DFT results

ScZnSn intermetallic (#62), (010) surface, thickness t = 8.6 Å by DFT (PBEsol) -> electron work function 4.3 eV
vanadium cobalt silicide VCoSi (#166) by DFT (PBEsol) -> elastic stiffness constant C33 303.6 GPa, elastic stiffness constant C44 111.5 GPa, Poisson's ratio from the Hill-averaged bulk and shear moduli 0.303, isotropic aggregate VP 7.340 km s⁻¹, polycrystalline transverse sound velocity 3.904 km s⁻¹, Debye characteristic temperature from elastic data 549.9 K
manganese rhodium arsenide MnRhAs (#186), (112̄0) surface, thickness t = 4.0 Å by PBEsol+DMFT -> largest screened d-shell local moment in the paramagnetic phase 3.927 μB, largest instantaneous d-shell magnetic moment 4.020 μB
Pt₄Ag intermetallic (#12), (001) surface, thickness t = 6.0 Å by DFT (PBEsol) -> surface energy per unit area 2.2 J/m^2
K₂N₂F (#12) by rMS-RPBEl (remark: doubtful: it includes the strain energy of another functional's geometry) -> heat of formation -1.0 eV atom⁻¹
Pt₄Ni₃Cu₉ intermetallic (#38), neutral Pt-site vacancy (next to 10 Cu and 2 Ni), supercell size: 32 atoms, reference: pure elements by AM05 (remark: doubtful: it includes the strain energy of another functional's geometry) -> formation energy 2.3 eV
Al₅P₂Sb₃ (#160) by hybrid DFT (HSE06) -> computed energy band gap 1.0 eV
Sc₈Cu₈PO₁₅ (#156) by DFT (r2SCAN) -> largest atomic spin magnetic moment 0.216 μB
2H-YCuO₂, Ta-on-Y substitution, 12.5% Ta doping by PBEsol+SOC (remark: doubtful) -> net spin magnetization integrated over the cell 0.219 μB, largest atomic spin magnetic moment 0.281 μB, maximum absolute local orbital moment 0.001 μB
hafnium gallium antimonide Hf₅GaSb₃ (#193), Bi-on-Sb substitution, substituted fraction x = 1/12 by MS0 -> D(E) averaged from about 0.4 eV below to about 0.4 eV above EF 0.405 states/eV per atom
rosiaite (PbSb₂O₆) by MACE-MPA-0 (machine-learned potential) -> heat of formation -1.6 eV atom⁻¹
Ti₂Rh intermetallic (#139), Ca-on-Rh substitution, substituted fraction x = 1/9 by r2SCAN+SOC -> substitution energy 4.9 eV
TlCdFBr₂ (#11) by r2SCAN+rVV10 -> volume per atom 27 Å3/atom
HgSe (P42/mnm), Cu substituting for Hg, 1 in 16 by hybrid DFT (HSE06) (remark: doubtful) -> net spin magnetization integrated over the cell 0.250 μB, largest atomic spin magnetic moment 0.064 μB
strontium palladium germanide SrPd₂Ge₂ (#139), Ta-on-Sr substitution, substituted fraction x = 1/5 by AM05 -> D(E) averaged from about 0.4 eV below to about 0.4 eV above EF 0.533 states/eV per atom
zirconium titanium tungsten nitride ZrTi₂WN₂ (#38) by DFT (PBEsol) -> heat of formation -1.2 eV atom⁻¹